Computed values

compound; space group; system; theory; mean outward shift of the defect site's first shell of neighbours [Å]; largest shift of a host atom [Å]
titanium molybdenum sulfide TiMoS4; P-6m2; neutral Mo-on-S antisite (next to 3 Mo), calculated in a cell of 24 atoms; rev-vdW-DF2; -0.162; 0.280
cobalt aluminum oxide CoAl2O4; Fd-3m; neutral vacancy on the Co sublattice, calculated in a cell of 28 atoms; DFT (PBEsol); 0.061; 0.081
TiCoNiSi6; P3m1; neutral Ti-on-Ni antisite, 36-atom cell; DFT (PBE); 0.111; 0.355
LiPd; P-6m2; neutral Pd vacancy, 36-atom cell; DFT (PBEsol); -0.025; 0.064
C15 HfZn2; -; neutral vacancy on the Zn sublattice, calculated in a cell of 24 atoms; r2SCAN meta-GGA; -0.059; 0.061
Hf2S; P63/mmc; neutral Hf vacancy, 24-atom cell; DFT (PBEsol); -0.005; 0.069
As2Te3; C2/m; neutral Te-on-As antisite (next to 6 Te), calculated in a cell of 30 atoms; PBE+D3(BJ); 0.146; 0.192
Li2AgSn; F-43m; neutral Li vacancy (next to 4 Ag and 4 Li), 32-atom cell; DFT (PBE); -0.136; 0.252